Calculated properties

Sr2TaCu3P4 (space group P42/mcm) / r2SCAN meta-GGA / theoretical density: 5.75 g/cm3 / signed distance to the hull of all other phases (positive above): 23 meV per atom / E<sub>coh</sub>: 4.48 eV per atom / electronic density of states at the Fermi level N(E<sub>F</sub>): 0.09 per eV per atom
Ga2Sb2Te5 (space group P3m1) / r2SCAN+rVV10 / theoretical density: 5.89 g/cm3 / E<sub>coh</sub>: 2.93 eV per atom
Pb<sub>2</sub>Ag (space group I4/mcm) / r2SCAN meta-GGA / theoretical density: 11.09 g/cm3 / E<sub>coh</sub>: 2.82 eV per atom / electronic density of states at the Fermi level N(E<sub>F</sub>): 0.381 per eV per atom
RbBeAs (space group P63/mmc) / r2SCAN+rVV10 / theoretical density: 3.89 g/cm3 / E<sub>coh</sub>: 3.09 eV per atom